{"compound": "amorphous SiO2 with a surface OH density of 4.1 nm⁻²", "system": "etch step (*O)Si(OH)3 + H2O(g) → *OH + Si(OH)4(g) (H2O breaking the last Si-O back bond, with a neighbouring group of the surface as the proton's relay; once the site has reacted with 2 H2O), initial coordination shell of the reacting Si: 4 O at 1.62, 1.63, 1.63 and 1.63 Å, scissile bond 1.63 Å, supercell area 1.45 nm²", "method": "HSE06-D3(BJ)//r²SCAN+rVV10 with a CCSD(T) cluster correction", "remark": "not checked against measurements; one patch of a glass that a learned potential made; one site of one small amorphous model; the surface is metastable, as it has a lower form", "binding energy of the reactant to the surface (negative if bound) [eV]": -0.68, "reaction energy from separated reactants to separated products [eV]": 0.81, "reaction energy before product desorption (relative to isolated reactants) [eV]": -0.09, "E_des of the gaseous product [eV]": 0.90}
{"compound": "Si(100)-(2×1):Cl with one Cl on each dimer atom", "system": "etch step (*Ge)SiCl3 + Cl(g) → *Ge• + SiCl4(g) (Cl• breaking the last Si-Ge back bond, from the Si side; once the site has reacted with 2 Cl2; Ge in place of two of the site's Si neighbours), 1.18 nm^2 surface supercell", "method": "RPBE//r²SCAN+rVV10", "remark": "not checked against measurements; includes the strain of a crowded layer; without the halogen atom's spin-orbit coupling", "initial-state adsorption energy E_ads (negative values indicate binding) [eV]": -0.16, "reaction energy from the separated reactants to the separated products [eV]": -5.94, "ΔE from separated reactants to adsorbed products, prior to desorption [eV]": -5.74}
{"compound": "otherwise bare Ge(001)-2×1 surface with a full top layer of Si atoms", "system": "reaction SiH2Cl2(g) → SiHCl2* + H* (dissociative adsorption) at the two atoms of one dimer (bare Si and bare Si), periodic surface cell, 2.56 nm²", "method": "r²SCAN+rVV10", "remark": "not checked against measurements", "binding energy before reaction (negative if bound) [eV]": -0.43, "E(product) − E(separated reactants) [eV]": -2.40}
{"compound": "otherwise H-saturated 4H-SiC(0001)", "system": "reaction CH3Cl(g) → CH3* + Cl* (dissociative adsorption) at two neighbouring top atoms (bare Si and bare Si), periodic surface cell, 0.98 nm²", "method": "rev-vdW-DF2//r²SCAN+rVV10", "remark": "not checked against measurements; its electronic state is in doubt", "binding energy before reaction (negative if bound) [eV]": -0.50, "E(product) − E(separated reactants) [eV]": -4.74}
{"compound": "H-terminated Ge(100)-(2×1) (one H per dimer atom)", "system": "etch step (*Ge)2(*GeH)GeH + HBr(g) → (*Ge)2GeHBr + *GeH2 (HBr breaking the Ge-Ge dimer bond), supercell cross-section 1.28 nm²", "method": "HSE06-D3(BJ)//r²SCAN+rVV10 with a ωB97M-V cluster correction", "remark": "not checked against measurements", "binding energy of the reactant to the surface (negative if bound) [eV]": -0.17, "energy change on forming the product from the separated reactants [eV]": -0.78}
{"compound": "amorphous Si3N4 with 4.3 NH2 and 4.3 NH per nm²", "system": "etch step (*N)3Si(NH2) + HF(g) → (*N)2SiF(NH2) + *NH (HF breaking the Si-N back bond), at the Si that starts bonded to N at 1.72, N at 1.75, N at 1.77 and N at 1.77 Å, whose 1.77 Å bond breaks, 1.16 nm² cell", "method": "rev-vdW-DF2//r²SCAN+rVV10", "remark": "not checked against measurements; one patch of a glass that a learned potential made; one site of one small amorphous model; the surface is metastable, as it has a lower form", "binding energy of the reactant to the surface (negative if bound) [eV]": -0.97}
{"compound": "m-HfO2(-111) surface with mixed hydroxylation, 2.3 bridging and 2.3 terminal OH per nm²", "system": "reaction O-SiMe2(NMe2)* + H2O → O-SiMe2(OH)* + HNMe2 (co-reactant's ligand exchange; following O-H* + SiMe2(NMe2)2 → O-SiMe2(NMe2)* + HNMe2; the grafted Si is bonded to one O of the surface), periodic surface cell, 1.31 nm²", "method": "rev-vdW-DF2//r²SCAN+rVV10", "remark": "not checked against measurements", "binding energy before reaction (negative if bound) [eV]": -1.12, "reaction energy from separated reactants to separated products [eV]": 0.28, "best-site reaction energy including product desorption, from separated reactants to separated products (best of the sites found) [eV]": -0.59, "energy of the adsorbed products relative to the separated reactants, before desorption [eV]": -1.05, "desorption energy of the volatile product [eV]": 1.33}